Calculated properties

| Compound | Symmetry | Case | Functional | Calculated energy band gap [eV] |
|---|---|---|---|---|
| Ga₂Cu₂Zr | I4/mmm | - | r2SCAN meta-GGA | 0.0 |
| Mo₄N₃ | I4/mmm | same cell size and shape as Nb₄N₃ | HISS | 0.0 |